First-principles data

formula	space group	method	result
Zr2LuN2	P-3m1	DFT-r2SCAN	energy of formation -1.53 eV/atom
copper(II) bromide	C2/c	DFT-HSE06	calculated band gap 0.49 eV
Ca2BiI	R-3m	DFT-r2SCAN	net moment 0.00 μB/atom
Ti2CrNaO6	C2/m	DFT-r2SCAN	density 3.49 g/cm³; energy above competing phases 53 meV/atom; cohesive energy 5.97 eV/atom
BaPb(CO3)2	Pmn21	DFT-r2SCAN	energy of formation -1.97 eV/atom
MgRu2Ge	Fm-3m	DFT-r2SCAN	energy of formation -0.16 eV/atom
AgYbSb	Pnma	DFT-r2SCAN	shear modulus 27 GPa; Young's modulus 70 GPa
KCuCr2S4	C2	DFT-r2SCAN	volume 17.9 Å³/atom